r2SCAN meta-GGA predicts that PdZn2Al (space group P63/mmc) has a Pd 4d projected DOS at the Fermi level (states/eV per Pd atom) of 0.090, a Zn 3d projected DOS at the Fermi level (states/eV per Zn atom) of 0.008 and an Al 3p projected DOS at the Fermi level (states/eV per Al atom) of 0.41. r2SCAN+rVV10 gives FrCeS2 (space group R-3m) a spin splitting between the valence band edges of 2.04 eV and a CBM offset between the two spin channels of 0.12 eV. r2SCAN meta-GGA predicts that Ca3MgO4 (space group Cmmm) has an electron band mass of 0.67 m0. r2SCAN meta-GGA predicts that Ba6NiPd (space group P-31c) has a m(Ni) of 0.22 μ_B. r2SCAN meta-GGA gives Ti12RhGa3 (space group P4/mmm) a density of electronic states at εF of 0.94 per eV per atom. r2SCAN+rVV10 gives Tl3PrSm2Se6 (space group C2/m) a distance between the nearest samarium and selenium atoms of 2.92 Å, a distance between the nearest praseodymium and selenium atoms of 2.97 Å and a distance between the nearest thallium and selenium atoms of 3.28 Å. r2SCAN + SOC predicts that HfNb2Co9 (space group R-3m) has a MAE/V of 2.88 MJ/m³, a MAE of 0.31 meV per magnetic atom, a μ₀H_K of 7.0 T, a dimensionless magnetic hardness (κ) of 1.83, an upper limit of the energy product of 214 kJ/m³ and a spin magnetization μ₀M of 1.04 T. HSE06 hybrid DFT gives TlSbTeSe (space group R3m) a calculated band gap of 0.30 eV. r2SCAN meta-GGA predicts that La3RuGa2 (space group Pnma) has a density of electronic states at εF of 0.99 per eV per atom. r2SCAN meta-GGA gives RuAsO4 (space group I41md) a logarithmic volume derivative of the magnetic moment of 0.62 and an incompressibility K of 224 GPa. r2SCAN meta-GGA predicts that Ti5VN3 (space group Cmmm) has a number of 3d electrons per titanium atom in filled states of 2.8, a band center ε_3d − EF of occupied Ti states of -2.17 eV, a number of 3d electrons per vanadium atom in filled states of 3.8, a band center ε_3d − EF of occupied V states of -1.98 eV, a number of 2p electrons per nitrogen atom in filled states of 4.1 and a band center ε_2p − EF of occupied N states of -5.53 eV. r2SCAN meta-GGA predicts that ScTiCu4Ga2 (space group P4/mmm) has an unscreened Drude plasma energy of 4.32 eV, a smallest principal value of unscreened ħω_p of 4.26 eV, a ħω of the lowest plasmon of 14.77 eV, a solar absorptivity of the opaque material of 50 %, a VLT (10 nm film) of 37 % and a bandwidth of hyperbolic dispersion of 0.00 eV. r2SCAN + SOC predicts that Li2Bi(CO3)(PO4) (space group P21) has a spin splitting of the valence band of 3 meV, a conduction band spin-splitting energy of 69 meV and a k-linear conduction-band spin-splitting coefficient of 0.90 eV Å. r2SCAN meta-GGA predicts that LaIr3Ga2 (space group P6/mmm) has an unscreened Drude plasma energy of 5.50 eV, a smallest principal value of unscreened ħω_p of 3.49 eV, a −ε′/ε″ (633 nm) of 0.34, a solar absorptivity of the opaque material of 36 %, a VLT (10 nm film) of 28 % and a ⟨ε2^inter⟩ (800–2500 nm) of 38. r2SCAN meta-GGA gives SrCoN3 (space group Cmcm) a Sr 4d projected DOS at the Fermi level (states/eV per Sr atom) of 0.053, a Co 3d projected DOS at the Fermi level (states/eV per Co atom) of 0.35 and a N 2p projected DOS at the Fermi level (states/eV per N atom) of 0.13. r2SCAN+rVV10 gives Li2TlGaSe4 (space group I-4) a splitting of the top two valence bands of 0.00 eV. HSE06 hybrid DFT predicts that PaSe2BrCl (space group P-1) has a calculated minimum direct band gap of 1.99 eV. r2SCAN+rVV10 predicts that RhVTe4 (space group Cm) has a total magnetic moment per atom of 0.00 μB per atom. r2SCAN meta-GGA gives MoCoNi2 (space group I-4m2) (remark: metallic, and in good metals electrons carry most of the heat) a B/G ratio of 2.24, a longitudinal sound velocity of 6.20 km s⁻¹, a transverse elastic wave velocity vt of 3.28 km s⁻¹, a mean sound velocity vm of 3.67 km s⁻¹, a Debye temperature of 482 K and a κL,min of 1.4 W/m·K. r2SCAN+rVV10 gives Ca(NH2SO3)2·4H2O (space group C2/c) a shear modulus of 14.5 GPa, an elastic modulus (E) of 38.0 GPa, a transverse contraction ratio of 0.31, a ρ_calc of 2.08 g cm⁻³, an incompressibility K of 30.4 GPa and a Ranganathan–Ostoja-Starzewski anisotropy index of 0.79. r2SCAN+U gives BaSrNbWO6 (space group F-43m) a calculated minimum direct band gap of 1.32 eV and a calculated SOC-corrected band gap of 0.68 eV. r2SCAN meta-GGA gives EuRhIrSi2 (space group I-4m2) a Fermi-level DOS including spin-orbit effects of 0.63 per eV per atom. r2SCAN+rVV10 predicts that SmYS2I2 (space group Pmm2) has a volume per atom of 34.9 Å^3/atom. r2SCAN+rVV10 predicts that the 121Sb Mössbauer spectrum of RaMn2Sb2 (space group I4/mmm) has a Sb isomer shift δ (vs. InSb) of 1.25 mm/s, a signed quadrupole coupling constant (QCC) of Sb of 0.37 mm/s, an antimony electric field gradient (Vzz) of -0.84 ×10²¹ V/m² and a Sb quadrupolar asymmetry parameter ηQ of 0.00.